Computed values

CaGeO3 wollastonite (P-1), Te substituting for Ge (site 2 of 3), 1 in 6 by r2SCAN+rVV10 → computed largest energy gap near the Fermi level 3.595 eV, computed ε(lowest unoccupied) − ε(highest occupied) 3.595 eV
BPd2(110) surface (Pnnm, No. 58), 10.4 Å thick by vdW-DF → vacuum work function 4.28 eV
CaAlSiH (P3m1), (11-20) surface, 8.2 Å film by AM05 → electron affinity (EA) 3.58 eV
A15 trivanadium silicide (Pm-3n, No. 223), vanadium-site Ni (Ni_{V}), 1 out of 24 by HSE06 (remark: doubtful: it includes the strain energy of another functional's geometry) → substitution energy -0.35 eV
As4GaIn4N(100) surface (I-4, No. 82), 4.5 Å thick by HSE03 → computed E_gap 0.55 eV
AlMo5PtRu (Pmm2, No. 25), neutral vacancy on the Ru sublattice (V_{Ru}), supercell of 32 atoms by GGA-PBEsol → near-Fermi-level density of states (DOS, window half-width ≈ 0.4 eV) 0.688 states/eV per atom
Fe2MnNi4Pt4 (Immm, No. 71) by r²SCAN → magnetization M 1.33 μB per atom
Cr2FeSe4(110) surface (C2/m, No. 12), 6.8 Å thick by GGA-PBEsol → vacuum work function 4.75 eV